* chlorine interstitial (Cl_i) in a-In-Ga-Zn-O with In:Ga:Zn = 1:2:1, averaged over sites, E_F = CBM, ½Cl2 reference: HISS (remark: a learned potential made the glass; not checked against measurements) defect formation energy, q = -1 -1.43 eV
* amorphous SiBCN with 8% H (modelled as Si28B24N54C8H10), reaction B-C + H2O → B-OH + H-C of one molecule with one B-C bond, at one 1.55 Å bond picked as typical, with the attacked B bonded to 2 N and 1 C, and the leaving C to 2 B and 2 Si at angles of 99°, 111° and 118° to the bond, before the molecule comes: r²SCAN+rVV10 (remark: the glass is a bond-switching model) partial charge of the attacked boron from Bader analysis 2.18 e, Bader charge q(C) of the leaving atom -2.74 e
* the reaction CHNC* → CH* + CN* on Ni(111): rev-vdW-DF2 (remark: this method missed its lab check) forward activation barrier from the adsorbed reactant 0.40 eV
* amorphous oxide with a metal composition of In:Ga:Zn = 5:1:6, O atom (of those within 4 Å) whose 1s level changes most at an O vacancy holding two H (charge 0): DFT (r2SCAN) (remark: such values missed their lab check; a learned potential made the glass; some sites include a lasting rearrangement of the glass) mean abs(C_Q) of ¹⁷O over 4 sites 2.27 MHz, lower end of the range of ¹⁷O C_Q magnitudes across 4 sites 1.51 MHz, largest absolute ¹⁷O NQCC (C_Q) of 4 oxygen sites 3.11 MHz, 1σ scatter of absolute ¹⁷O C_Q values over 4 sites 0.65 MHz
* amorphous Si2N2O with 1.7 NH2, 3.4 OH and 3.4 NH per nm², etch step (*NH)(*O)SiF2 + H2O(g) → (*O)SiF2(OH) + *NH2 (H2O breaking the Si-N back bond; once the site has reacted with 1 HF), at the Si that starts bonded to F at 1.58, F at 1.60, O at 1.62 and N at 1.68 Å, whose 1.68 Å bond breaks, 1.18 nm² cell: r²SCAN+rVV10 (remark: one patch of a glass that a learned potential made; one site of one small amorphous model; the surface is metastable, as it has a lower form) ZPE correction to the reactant adsorption energy 0.11 eV
* reaction CH* → C* + H* on Si-terminated tetragonal WSi2(112): optB88-vdW//rev-vdW-DF2 (remark: the same calculation in rev-vdW-DF2 missed its lab check; the surface itself rearranges) forward activation barrier from the adsorbed reactant 1.91 eV
* Ta (space group No. 229), freestanding 1.81 nm (111) film, 19 monolayers: DFT (r2SCAN) (remark: magnetic here, unlike the bulk, perhaps spuriously; functionals differ widely on its moments) g(E_F), electronic density of states per atom at the Fermi level 1.02 states/(eV atom)
* bare NiSi(010), in the setting Pnma, whose b is the shortest axis, Si atom (in C3H9Si; bonded to 3 C, and to Si of the surface) of reacted SiMe3F (split into C3H9Si (on Si) and F (on Si)), coverage 0.89 per nm²: r²SCAN+rVV10 (remark: the thin slab distorts; the surface is metastable, as it has a lower form; other products may be lower) distance from Si to its nearest bonded C neighbour 1.87 Å, d_max(Si–C) 1.88 Å, Si–Si(surface) bond distance 2.37 Å, z coordinate relative to the highest non-hydrogen atom of the slab without adsorbate 2.5 Å
* a regular O atom near the interface of amorphous SiO2 on β-Ga2O3(-201), 3.1 Å into the amorphous SiO2 from interface 2, total charge +1, reaction: O-H → H on another O, sought towards the channel's middle: r²SCAN + harmonic transition-state theory (remark: one path at one site in one model; only H's modes are counted; no tunnelling; not checked against measurements) k_f,H/k_f,D at 125 °C 2.7, k_f,H/k_f,D at 400 °C 1.9, KIE (k_H/k_D) of the reverse reaction at 125 °C 3.8, KIE (k_H/k_D) of the reverse reaction at 400 °C 2.4
* bare (0001) surface of α-Al2O3, surface Al atom (bonded to 3 O, and to C of the adsorbate; 0.7 Å above the adsorbate-free surface's top heavy atom) beside reacted SiMe3F (split into C2H6FSi (on Al and O) and CH3 (on Al)), at a coverage of 0.73/nm²: r²SCAN+rVV10 (remark: other products may be lower) distance from Al to its nearest bonded O neighbour 1.73 Å, d_max(Al–O) 1.93 Å, substrate–adsorbate bond distance d(Al–C) 1.97 Å
* initially bare Cu(111), after adsorbing 4.6 H per nm², 0.66 nm² cell: r²SCAN+rVV10 (remark: from a provisional projection) mean ICOHP of the intact Cu–Cu back bonds before modification, for surface Cu bonded to 1 H of the added atoms -0.86 eV, final-state average ICOHP of the unbroken back bonds to Cu of surface Cu atoms having 1 added H neighbours -0.80 eV
* an isolated pair of neutral P and Lu atoms, lowest electronic state found, classical scattering by the repulsive part of the potential, by centre-of-mass energy: scalar-relativistic ωB97M-V (remark: not checked against measurements) σ_m at 100 eV 3.95 Å², σ_m at 300 eV 2.43 Å², σ_m at 1000 eV 1.26 Å², σ_m at 3000 eV 0.645 Å²
* AlMe2(OiPr) adsorbed on fluorinated β-Ga2O3(010), with 2.9 terminal F and 8.7 bridging F per nm², adsorbed without dissociation, 0.73/nm²: r²SCAN+rVV10 (remark: not checked against measurements; counts from the monomer, though the vapour can be largely dimers; the surface is metastable, as it has a lower form; at best metastable, as a reacted form is lower in r2SCAN+rVV10; a bond of the surface opens) E_slab+ads − E_slab − E_ads,free -3.36 eV
* fcc Cu(111) / 3 atomic planes of Ta-terminated WC-type TaN(0001) / fcc Cu(111) junction, bottom-up layer order, 4:3:4 surface meshes in the common cell, largest strain 0.4%, in-plane misorientation of close-packed rows 30° between layers 1 and 2 and 30° between layers 2 and 3, twinned electrodes: DFT (r2SCAN) (remark: an idealized interface) interlayer spacing between the lower Cu and the TaN 2.31 Å, minimum Cu-N distance at the interface between the lower Cu and the TaN 3.80 Å, minimum Cu-Ta distance at the interface between the lower Cu and the TaN 2.54 Å
* Si-I, Al_Si-F_i complex, charge 0, atom: F with 1 Si at 1.69 Å and 1 Al at 1.79 Å, part of the defect: r²SCAN ΔSCF (remark: such values missed their lab check, which had only other elements; one k-point can split like atoms by about 0.3 eV) F 1s XPS chemical shift vs. interstitial F (q = +1) -0.65 eV, F 1s BE shift due to initial-state effects, relative to the F_i defect at q = +1 -0.89 eV, final-state relaxation contribution to the F 1s BE shift (reference: F interstitial at charge +1) 0.24 eV
* gas-phase dissociative ionization e⁻ + MoCp(OMe)2 → Mo(OMe)2 + Cp⁺ + 2 e⁻: ωB97M-V//ωB97X-D3(BJ) (remark: not checked against measurements; a ground state's spin is unsure) 0 K thermochemical threshold energy 11.95 eV
* α-cristobalite SiO2(101) with 4.9 single silanols per nm², reaction O-H* + NbF5 → O-NbF4* + HF (first ligand exchange), 1.63 nm² cell: HSE06-D3(BJ)//r²SCAN+rVV10 with a ωB97M-V cluster correction (remark: not checked against measurements) reactant adsorption energy (negative if bound) -1.28 eV, reaction energy after byproduct desorption, relative to the separated reactants -0.17 eV, net energy change for adsorption plus surface reaction, starting from separated reactants and excluding product desorption -1.10 eV, volatile by-product desorption energy 0.94 eV
* Si–H bond cleavage in Si(OH)F2-H by OH⁻ in aqueous solution, 3 extra explicit H2O, [etchant] = 1 M, associative pathway: PBE0-D3(BJ)/SMD//B3LYP-D4 (remark: this method missed its lab check) ΔG of the product complex vs. separated reactants (25 °C) -124.8 kJ mol⁻¹
* the gas-phase dissociative electron attachment e⁻ + Cu(C2H4) → Cu⁻ + C2H4: r²SCAN-D4//ωB97X-D3(BJ) (remark: not checked against measurements) 0 K thermochemical threshold energy -0.79 eV
* Cl on an outer site of N in free-standing monolayer MoSi2N4: hybrid DFT (HSE06) (remark: an unsure charge correction; such values missed their lab check) (+2/0) level relative to the valence band maximum -0.16 eV, (+2/0) level's depth below the conduction band minimum 2.44 eV, vacuum-referenced (+2/0) charge transition level -5.95 eV, (−1/−2) level relative to the valence band maximum 2.65 eV, (−1/−2) level's depth below the conduction band minimum -0.36 eV, vacuum-referenced (-1/-2) charge transition level -3.15 eV
* amorphous indium gallium oxide with an atomic In:Ga ratio of 3:1, Ga atom (bonded to 4 O; 3.30 Å from the defect) at an O vacancy holding one H (charge -1; as H on metal; the missing O was bonded to 2 In and 2 Ga; nearest metals Ga at 2.0 Å, In at 2.2 Å, In at 2.4 Å, Ga at 2.5 Å and Ga at 3.3 Å): DFT (r2SCAN) (remark: such values missed their lab check; a learned potential made the glass; it may ionize in a larger cell; metals trap two of the electrons, and in HSE06 such forms are almost never as stable as charge +1; includes a lasting rearrangement of the glass) quadrupole interaction constant C_Q of the ⁷¹Ga nucleus 8.6 MHz, electric field gradient asymmetry parameter 0.82
* amorphous indium zinc oxide with an atomic In:Zn ratio of 1:5, metal atom (of those within 4 Å) whose 1s level changes most at an O vacancy (charge +2): HSE06 ΔSCF on r²SCAN geometries (remark: not checked against measurements; a learned potential made the glass; some sites include a lasting rearrangement of the glass) Zn 2p ΔBE spread (1σ over the 7 selected sites that are Zn) 0.43 eV
* gaseous Zn(SiMe3), name: (trimethylsilyl)zinc: ωB97M-V without VV10//ωB97X-D3(BJ) (remark: not checked against measurements) α_iso (static, electronic) 17.2 Å3
* wurtzite ZnO (space group P63mc), Se on O's site: hybrid DFT (HSE06) nearest-neighbor Se-O distance (charge state +2) 1.88 Å, off-center displacement of Se (charge state +2) 0.48 Å, nearest-neighbor Se-Zn distance (charge state 0) 2.31 Å, off-center displacement of Se (charge state 0) 0.08 Å